Calculated properties

Within transition-state theory on CCSD(T)//PBE0-D3(BJ), the gas-phase reaction Zn(NMe2)2 → ZnH(NMe2) + MeN=CH2 (remark: not checked against measurements) is found to have a decadic logarithm of k∞ in s⁻¹ at a temperature of 200 °C of -5.8, a decadic logarithm of k∞ in s⁻¹ at a temperature of 300 °C of -2.3 and a decadic logarithm of k∞ in s⁻¹ at a temperature of 400 °C of 0.1.
SiMe3(NMe2) adsorbed on β-Si3N4(0001) with 6.0 OH and 6.0 NH per nm² (associative (non-dissociative) adsorption at 0.67 nm⁻²) was studied in r²SCAN+rVV10 (remark: not checked against measurements; the surface is metastable, as it has a lower form), where its ΔE_ads (negative means binding) equals -0.94 eV.
an additional ruthenium atom in the amorphous Si4O5N2 matrix (in the 0 charge state, mean over the most stable site of each cell) was studied in r²SCAN+rVV10 on r²SCAN geometries (remark: not checked against measurements; a learned potential made the glass), where its solution energy referenced to bulk Ru equals 2.92 eV and its solution energy referenced to the isolated Ru atom equals -3.75 eV.
Substitutional Ca on the Si site (CaSi) in 4H-carborundum (Si(k) site, total magnetization 2 μ_B (q = 0) and 1 μ_B (q = -1)) was studied in HISS + one-dimensional multiphonon theory with HSE06 coupling (remark: the spin is unsure; from an extrapolated curve; other routes probably dominate; such values missed their lab check badly, and real capture can be far faster), where its direct non-radiative multiphonon capture cross-section for holes at 300 K, defect initially in charge state -1 equals 1.6e-16 cm².
Within HSE06 on r²SCAN geometries, an O atom (bonded to 1 Ga and 2 Zn at 1.84 to 1.97 Å) in amorphous InGaZnO4 (defect-free, quenched sample 2) (remark: such values missed their lab check; a learned potential made the glass) is found to have a ¹⁷O quadrupole coupling C_Q (eQV_zz/h) of 6.11 MHz.
Within scalar-relativistic r²SCAN, an isolated system of one neutral aluminum atom and one neutral zirconium atom (putative electronic ground state) is found to have an energy gap between the two lowest electronic configurations found at 1.6 Å of 0.13 eV, an energy gap between the two lowest electronic configurations found at 1.8 Å of 0.43 eV, an energy gap between the two lowest electronic configurations found at 2 Å of 0.04 eV, an energy gap between the two lowest electronic configurations found at 2.2 Å of 0.32 eV and an energy gap between the two lowest electronic configurations found at 2.4 Å of 0.56 eV.
Within r²SCAN+rVV10, a surface Si atom (bonded to 3 O, and to F of the adsorbate; 1.4 Å below the adsorbate-free surface's top heavy atom) beside reacted F2 (split into F (on Si) and FHO (with OH from the slab, with no bond to the surface)) on α-cristobalite SiO2(101) with 4.9 single silanols per nm² (coverage 0.61 per nm²) (remark: other products may be lower) is found to have a minimum bond distance r_min(Si–O) of 1.61 angstrom, a distance from Si to its farthest bonded O neighbor of 1.62 angstrom and a silicon–fluorine bond distance to the adsorbate of 1.57 angstrom.
The reaction [C6H13S]* + Ru(tmm)(CO)3 → [C6H13S]Ru(tmm)(CO)2* + CO (Ru(tmm)(CO)3 = tricarbonyl(trimethylenemethane)ruthenium) at a full inhibitor layer of hexanethiol (bound by HexSH → C6H13S* + ½ H2; 6.1 per nm²), less one molecule per cell, on bare Cu(111) (1.48 nm² cell) was studied in r²SCAN+rVV10 (remark: not checked against measurements; a structure isn't fully relaxed; from a constrained structure, not a true saddle), where its ΔE‡ relative to the separated reactants equals 2.80 eV and its activation energy from the adsorbed state equals 3.36 eV.
Within DFT (r2SCAN), the coherent twin boundary on (111) in Cu3Pd (Pm-3m) (remark: not checked against measurements) is found to have a fault energy per unit area of -15.3 mJ/m².
the gas-phase reaction SeH2 + NH3 → SeH(NH2) + H2 was studied in ωB97M-V//PBE0-D3(BJ) (remark: not checked against measurements), where its reaction enthalpy at 298 K equals 105.4 kJ/mol, its ΔG (298 K, 1 bar) equals 112 kJ/mol, its ΔG (500 K, 1 bar) equals 115 kJ/mol and its ΔG (700 K, 1 bar) equals 118 kJ/mol.
Within transition-state theory on ωB97M-V//r²SCAN+rVV10, the reaction O-[C3H9Si]* + Ru(EtCp)2 → O-Ru(EtCp)* + [C3H9Si]EtCp (Ru(EtCp)2 = bis(ethylcyclopentadienyl)ruthenium) at a full inhibitor layer of (dimethylamino)trimethylsilane (bound by SiMe3(NMe2) + H* → SiC3H9* + C2H7N; 3.4 per nm²) on Si(100)-(2×1), with one OH and one H on each dimer, and every OH on the same side of the row (1.18 nm² cell, gas at 10 Pa) (remark: not checked against measurements; from a constrained structure, not a true saddle; with estimated vibrations) is found to have a log10 of the reaction probability per impingement at T = 250 °C of -66.0.
I-covered W(110) surface (atomic I adlayer) (A = 1.14 nm²) was studied in r²SCAN+rVV10//rev-vdW-DF2, where its average formation energy per adsorbate at a coverage of 0.9 nm⁻², relative to gas-phase I2 equals -2.81 eV, its average formation energy per adsorbate at a coverage of 1.8 nm⁻², relative to gas-phase I2 equals -2.80 eV, its average formation energy per adsorbate at a coverage of 2.6 nm⁻², relative to gas-phase I2 equals -2.78 eV, its average formation energy per adsorbate at a coverage of 3.5 nm⁻², relative to gas-phase I2 equals -2.81 eV, its average formation energy per adsorbate at a coverage of 4.4 nm⁻², relative to gas-phase I2 equals -2.72 eV and its average formation energy per adsorbate at a coverage of 5.3 nm⁻², relative to gas-phase I2 equals -2.65 eV.